SiH2(NHtBu)2 adsorbed on fluorinated wurtzite ZnO(10-10), with 11.9 F per nm², molecularly adsorbed at 0.50 per nm²
functional: r²SCAN+rVV10
remark: the surface is metastable, as it has a lower form; a bond of the surface opens
shortest N-Zn bond length between adsorbate and surface: 2.00 Å
minimum H-bond length, adsorbate N-H···F (H···acceptor distance): 1.87 Å
maximum adsorption-induced Si–N bond length change: 0.089 Å
maximum adsorption-induced C–N bond length change: 0.060 Å
maximum adsorption-induced N–H bond length change: 0.018 Å